First-principles data

* C4VMo7 (P3m1): PET-OMat-S (machine-learned potential) vt (polycrystal) 3.932 km/s, ΘD (elastic) 563.1 K
* NiK2Sr2O2S2 (I4/mmm): PBEsol vt (polycrystal) 2.689 km/s, ΘD (elastic) 334.8 K
* KRbBr2F2 (Cmcm): PBEsol vt (polycrystal) 1.487 km/s, ΘD (elastic) 170.2 K
* Ga4In3P7 (R3m): PBEsol vt (polycrystal) 3.043 km/s, ΘD (elastic) 357.9 K
* Hg2Cu4SiGeS8 (Pm): PET-OMAD-S (machine-learned potential) vt (polycrystal) 2.204 km/s, ΘD (elastic) 275.9 K
* Au2GeSe3 (Cc): PBEsol vt (polycrystal) 1.327 km/s, ΘD (elastic) 153.6 K
* Co3NiAl8 (Pm-3m): PET-OMat-S (machine-learned potential) vt (polycrystal) 3.307 km/s, ΘD (elastic) 445.9 K
* Pd2Rb3KO4 (Cm): PBEsol vt (polycrystal) 2.086 km/s, ΘD (elastic) 269.8 K
* AlGaMgSeS2Te (P1): PBEsol vt (polycrystal) 2.258 km/s, ΘD (elastic) 256.6 K
* CaSrBa2C4O12 (Pm): PBEsol vt (polycrystal) 2.565 km/s, ΘD (elastic) 356.6 K
* ordered Ta0.75Nb0.25Ga (Cm): PET-MAD-S 1.6 (machine-learned potential) vt (polycrystal) 2.395 km/s, ΘD (elastic) 314.4 K
* MoBa3O6 (C2/m): HSE06 vt (polycrystal) 1.929 km/s, ΘD (elastic) 253.9 K
* InSc2Y2N5 (Immm): PBEsol vt (polycrystal) 4.577 km/s, ΘD (elastic) 645.5 K
* CdMg3Ba2Sb4 (C222): PBEsol vt (polycrystal) 1.828 km/s, ΘD (elastic) 196.3 K
* NiPtCu8 (P4/m): PET-OMat-S (machine-learned potential) vt (polycrystal) 2.252 km/s, ΘD (elastic) 328.2 K
* Cd3MgSeS3 (Amm2): PBEsol vt (polycrystal) 1.946 km/s, ΘD (elastic) 223.2 K
* CaMg2AsP (P3m1), 1 + 1 superlattice: PBEsol vt (polycrystal) 3.718 km/s, ΘD (elastic) 436.4 K
* Y4Rh4PbSi3 (I4mm): PET-OMat-S (machine-learned potential) vt (polycrystal) 2.687 km/s, ΘD (elastic) 326.9 K
* GaIn5P2Sb4 (Cm): PBEsol vt (polycrystal) 2.113 km/s, ΘD (elastic) 225.2 K
* TaCuGaAl (Pmmm): HSE06 vt (polycrystal) 3.112 km/s, ΘD (elastic) 419.5 K
* Au2K6SeS3 (R3): PBEsol vt (polycrystal) 1.615 km/s, ΘD (elastic) 170.0 K
* Cs6B2SO5 (Pm): MACE-MPA-0 (machine-learned potential) vt (polycrystal) 1.105 km/s, ΘD (elastic) 113.9 K
* Zn4Cd2SeS5 (P1): PET-MAD-S 1.6 (machine-learned potential) vt (polycrystal) 2.377 km/s, ΘD (elastic) 283.8 K
* MgCdZnS3 (Cm): PBEsol vt (polycrystal) 2.414 km/s, ΘD (elastic) 288.1 K